Computed values

r²SCAN gives an O atom (bonded to 2 In, 1 Ga and 1 Zn; 2.97 Å from the defect) at interstitial H (charge -1; as H on metal; nearest metals Zn at 1.7 Å, Zn at 1.8 Å, In at 3.1 Å, In at 3.4 Å and Zn at 3.7 Å) in low-density a-InGaZnO4 (ρ = 5.24 g/cm³) (remark: such values missed their lab check; a learned potential made the glass; the structure isn't a minimum in HSE06; usually not the lowest form at this charge; includes a lasting rearrangement of the glass) a nuclear quadrupole coupling constant C_Q of ¹⁷O of 2.84 MHz and a quadrupole asymmetry parameter η of 0.56. PBEsol on rescaled r2SCAN geometries gives an isolated 0.73 nm thick (111) slab of molybdenum (Im-3m) (8 atomic layers, with 5.8 F atoms/nm² adsorbed in an ordered layer on the top face, 300 K, current along [10-1]) (remark: not checked against measurements) a conductance per unit width in the ballistic limit (Fermi energy shifted by -0.2 eV) of 5.45 G₀/nm, a conductance per unit width in the ballistic limit (Fermi energy shifted by -0.1 eV) of 6.13 G₀/nm, a conductance per unit width in the ballistic limit (Fermi energy shifted by +0.1 eV) of 4.81 G₀/nm and a conductance per unit width in the ballistic limit (Fermi energy shifted by +0.2 eV) of 3.19 G₀/nm. RPBE gives the Σ37 (610)[001] symmetric tilt grain boundary in fcc Au (remark: the same calculation in r2SCAN missed its lab check; a lower structure may exist) an EGB of 0.312 J/m^2. transition-state theory on PBEsol gives an isolated Ti adatom at the A-type step (square microfacet) of Ru(0001) (remark: the same calculation in r2SCAN+rVV10 missed its lab check on barriers) a hop frequency per pathway on the terrace at 25 °C of 6.6e+06 s⁻¹, a hop frequency per pathway on the terrace at 100 °C of 9.7e+07 s⁻¹, a hop frequency per pathway on the terrace at 250 °C of 2.1e+09 s⁻¹ and a hop frequency per pathway on the terrace at 400 °C of 1.1e+10 s⁻¹. r2SCAN+rVV10 predicts that an inhibitor layer of p-toluidine (bound by toluidine + OH* → C7H8N* + H2O) on amorphous SiO2 with 4.1 OH per 100 Å² of surface (1.45 nm² cell) (remark: this method missed its lab check on layers' densities and losses; one patch of a glass that a learned potential made; the full layer is unfavourable at 200 °C and 100 Pa; the slab has a lower form; this layer may not form) has a saturation uptake per unit area, until sites run out or further molecules gain over 0.5 eV less than the first of 3.4 molecules per nm². r²SCAN gives a Ga dangling bond (backed by two As and one O) with Si in place of the Ga near the interface of Al2O3 on cation-terminated In0.5Ga0.5As(001) (0.4 Å into the In0.5Ga0.5As from interface 1, the upper cation-terminated (001) face of In0.5Ga0.5As against Al2O3) (remark: one site in one model; one charge is only metastable; the same calculation in HSE06 missed its lab check) a thermodynamic charge transition level ε(0/-1) referenced to the In0.5Ga0.5As valence band maximum of 2.23 eV. r²SCAN predicts that an In atom (bonded to 6 O; 3.95 Å from the defect) at an O vacancy holding one H (charge -1; as H on metal; the missing O was bonded to 2 In, 1 Ga and 1 Zn; nearest metals In at 1.8 Å, In at 1.9 Å, In at 2.7 Å, In at 3.3 Å and Ga at 3.6 Å) in amorphous InGaZnO_x (In/Ga/Zn molar ratio 5/1/3) (remark: such values missed their lab check, which had only other elements; a learned potential made the glass; it may ionize in a larger cell; metals trap two of the electrons, and in HSE06 such forms are almost never as stable as charge +1) has a ¹¹⁵In nuclear quadrupole coupling constant (C_Q) of -232 MHz and a quadrupole asymmetry parameter η of 0.38. r2SCAN + transition-state theory with r2SCAN vibrations gives NiSi2 (Fm-3m) (0.2 at.% excess Ni) (remark: this method missed its lab check on diffusion in compounds; which defect holds an off-stoichiometry is unsure; leaves out a mechanism that could be faster) a local Arrhenius slope at 300 °C, as an activation energy, of the net-transport (not tracer) diffusivity of Si of 1.55 eV, a log₁₀ of the Si diffusivity for net mass transport (not the tracer diffusivity) in cm²/s at 100 °C of -23.9, a log₁₀ of the Si diffusivity for net mass transport (not the tracer diffusivity) in cm²/s at 300 °C of -16.6, a log₁₀ of the Si diffusivity for net mass transport (not the tracer diffusivity) in cm²/s at 400 °C of -14.5, a frequency factor D0 for net Si transport (not the tracer value) of 0.001 cm²/s and an activation volume for net-transport (non-tracer) diffusion of Si of 0.70 atomic volumes. r2SCAN ΔSCF on HSE06 geometries predicts that a Si atom (bonded to 4 O at 1.61 to 1.74 Å and 1 H at 1.62 Å; bonded to the added H; 0.5 Å into the amorphous SiO2 from the interface) at interstitial H (charge -1; 0.4 Å into the amorphous SiO2 from the interface) in a stack of (100)-oriented orthorhombic Hf0.5Zr0.5O2 on amorphous SiO2 (remark: atoms' shifts narrowly missed their lab check; one small model of the interface; the alloy is an ordered stand-in; the frozen core made Si's shifts 12% too large in test molecules) has a Si 2p binding energy shift relative to the average inside the defect-free amorphous SiO2 of -1.35 eV. r²SCAN predicts that beryllium-doped wurtzite ZnO (25% of cation sites) ((0001) film at +2% biaxial strain, one quasi-random Zn36Be12O48 cell) (remark: not checked against measurements) has an a lattice parameter of 3.159 Å and a unit-cell edge c of 4.898 Å. ωB97M-V//r2SCAN+rVV10 predicts that the reaction Ru(tmm)(CO)3 → Ru(tmm)(CO)2* + CO (Ru(tmm)(CO)3 = tricarbonyl(trimethylenemethane)ruthenium) at a full inhibitor layer of (dimethylamino)trimethylsilane (bound by SiMe3(NMe2) + H* → SiC3H9* + C2H7N; 2.5 per nm²) on amorphous HfO2 with 6.7 OH per 100 Å² of surface (1.19 nm² cell) (remark: not checked against measurements; one patch of a glass that a learned potential made; the separated products may be too high) has a ΔE_rxn (separated reactants → separated products) of 1.30 eV. ωB97X-D3(BJ) gives gaseous ZrF2Cl2⁺ (doublet, cation of: dichlorodifluorozirconium) a Zr–F distance (center to ligand) of 1.849 Å, a Zr–Cl distance (center to ligand) of 2.407 Å, an angle Cl-Zr-Cl of 67 degrees, a min ∠Cl-Zr-F of 116 degrees, a θ_max(Cl–Zr–F) of 117 degrees and an angle F-Zr-F of 115 degrees. r2SCAN+rVV10//rev-vdW-DF2 predicts that OH-covered Ir(111) (1.03 nm² cell) has a mean energy of formation per adsorbate from H2O(g) and H2(g) at 1.0 per nm² of 0.10 eV and a mean energy of formation per adsorbate from H2O(g) and H2(g) at 15.5 per nm² of -0.15 eV. scalar-relativistic LDA predicts that an isolated pair of neutral Si and Tl atoms (lowest electronic state found, relative to the separate atoms) (remark: not checked against measurements; lacks spin-orbit coupling, which matters here) has a V(r = 1.6 Å) of 8.511 eV, a V(r = 1.8 Å) of 2.146 eV, a V(r = 2 Å) of -0.622 eV, a V(r = 2.2 Å) of -2.009 eV and a V(r = 2.4 Å) of -2.626 eV. LAK on r2SCAN geometries gives an O atom (bonded to 2 In, 1 Ga and 1 Zn; to 1 In, 1 Ga and 1 Zn without the defect; 3.99 Å from the defect) at an O vacancy holding two H (charge +2; as one H on metal and a hydroxyl; the missing O was bonded to 1 In, 1 Ga and 2 Zn; nearest metals Zn at 1.7 Å, Ga at 2.0 Å, Zn at 2.1 Å, In at 3.0 Å and Ga at 3.4 Å) in amorphous InGaZnO_x (In/Ga/Zn molar ratio 3/1/2) (remark: such values missed their lab check; a learned potential made the glass; includes a lasting rearrangement of the glass) a nuclear quadrupole coupling constant C_Q of ¹⁷O of 3.97 MHz. harmonic transition-state theory on RPBE//rev-vdW-DF2 gives the H dissociation step SiH2N(C(CH3)(NCH(CH3)2))(CH(CH3)2)(ad) → SiHN(C(CH3)(NCH(CH3)2))(CH(CH3)2)(ad) + H(ad) on the Co/Si-terminated CoSi(100) slab a log10 k_fwd (s⁻¹) at 200 °C of 10.5, a log10 k_fwd (s⁻¹) at 300 °C of 10.9, a log10 k_fwd (s⁻¹) at 400 °C of 11.2 and a log₁₀(k_−1/s⁻¹), reverse step, per site with θ = 1 for each reacting adsorbate, T = 300 °C of 11.9.